Computed values

According to ωB97M-V/C-PCM//B3LYP-D4, Ge-O bond breaking by HF(aq) plus H3O⁺(aq) in GeO2 modeled as a GeCl(OH)2-OGeH3 cluster (extra explicit H2O: 3, etchant: 1 mol/L, preassociated, mechanism: associative) (remark: this method missed its lab check) has a free energy of the pre-reaction complex with respect to the isolated reactants at 25 °C of 29.3 kJ/mol.

At the PBEsol on r2SCAN geometries level, Ir on Ru's site in Ru [P63/mmc] (remark: not checked against measurements) shows a solution energy of Ir relative to bulk Ir of -0.25 eV.

At the r2SCAN on HSE06 geometries level, the (Se_{Si} + H_{i}) complex in Si (charge 0, spin 1/2, about C3v symmetry, nucleus: Si with 4 Si at 2.35 to 2.36 Å, 5.84 Å from the atom with the most spin, mean of 3 alike) (remark: the cell is far too small for this state; the isotropic part lacks core polarization) shows a Si-29 contact hyperfine constant of -18.2 MHz and an anisotropic ²⁹Si hyperfine constant b (A∥ = a + 2b) of -0.39 MHz.

According to RPBE, an adsorbed Co monomer on compressively strained Cu(110) (3%, biaxial) (remark: the same calculation in r2SCAN+rVV10 missed its lab check on metal adatoms) has an E_ads (vs. isolated atom, negative = bound) of -2.986 eV.

According to ωB97X-D3(BJ), the first-order saddle point on the gas-phase addition pathway from MoOCl3 + N2H4 to Mo(NH2NH)(OH)Cl3 (on the doublet potential energy surface) has an imaginary frequency magnitude of 1744 cm-1, a Hirshfeld group charge Q of the atoms originating from the first reactant of -0.35 e and a net spin population on the first reactant fragment of 0.98.

At the r2SCAN+rVV10//rev-vdW-DF2 level, the reaction AlH2(CH3)* → AlH2* + CH3* on Al-terminated D023-ZrAl3(110) (remark: the same calculation in rev-vdW-DF2 missed its lab check; the top lies below the separated reactants or products) shows an Ea from the adsorbed reactant of 0.57 eV and an Ea,app (from the gas-phase reactant) of -1.90 eV.

According to HSE06 + one-dimensional multiphonon theory, Zr on Si's site next to interstitial O in alpha-quartz SiO2 [P3221] (net spin 0 μB at charge 0 and 1 μB at charge -1) (remark: a lower electronic state was found; from an extrapolated curve; such values missed their lab check badly, and real capture can be far faster) has a direct nonradiative multiphonon electron capture cross section at T = 300 K, initial charge state 0 of 2.5e-16 cm², a direct nonradiative multiphonon electron capture cross section at T = 150 K, initial charge state 0 of 2.8e-16 cm², a direct nonradiative multiphonon electron capture cross section at T = 450 K, initial charge state 0 of 2.3e-16 cm², a direct multiphonon rate coefficient for electron capture at T = 300 K into the defect with initial charge q = 0 of 4.1e-09 cm³/s and an apparent activation energy for thermally activated electron capture, from σn(T) near 300 K, capture at charge 0 of 0.00 eV.

At the RPBE on rescaled r2SCAN geometries level, a free-standing 1.48 nm diameter [100] nanowire of HfSi2 [Cmcm] (39 atoms per repeat, as Hf13Si26, 300 K, current along the wire) (remark: not checked against measurements; partly reconstructed from the ideal cut) shows a ballistic conductance at E − EF = -0.2 eV of 5.58 G₀, a ballistic conductance at E − EF = -0.1 eV of 4.14 G₀, a ballistic conductance at E − EF = +0.1 eV of 5.79 G₀ and a ballistic conductance at E − EF = +0.2 eV of 5.39 G₀.